Calculated properties

rev-vdW-DF2 predicts that one Sb dopant atom occupying a lattice site in the surface plane of FM Ni(111) (remark: this method missed its lab check on pure metals) has a Sb-for-Ni substitutional energy with μ(Sb) = E(SbH3, gas) − (3/2)E(H2, gas) and μ(Ni) = E(FM bulk Ni) per atom of -3.22 eV and an E_segr from a like site at 4.0 Å depth to this site (negative if exothermic) of -1.79 eV. RPBE on rescaled rev-vdW-DF2 geometries gives Mg_Ti defect at a depth of 1.3 Å in Si-terminated C49-TiSi2(021) (axes a < c < b, Mg relaxes off the site) (remark: the same calculation in rev-vdW-DF2 missed its lab check on pure metals; the real surface would probably be partly covered by its own adatoms) an E_f(Mg_Ti) with respect to solid Mg and Ti of 1.76 eV and an E_segr from a like site at 4.5 Å depth to this site (negative if exothermic) of -1.05 eV. RPBE on rescaled rev-vdW-DF2 geometries predicts that substitutional Ir at the Al site 2.2 Å below the Al/Rh-terminated RhAl(110) surface (remark: the same calculation in rev-vdW-DF2 missed its lab check on pure metals) has an E_f(Ir_Al) with respect to solid Ir and Al of 3.30 eV and an E_segr from a like site at 4.3 Å depth to this site (negative if exothermic) of -0.21 eV. r2SCAN+rVV10 on rescaled rev-vdW-DF2 geometries gives the Al-terminated Al3Ta(110) surface with one Al atom at 4.0 Å depth replaced by Pd (remark: the same calculation in rev-vdW-DF2 missed its lab check on pure metals) an E_f(Pd_Al) with respect to solid Pd and Al of 0.57 eV.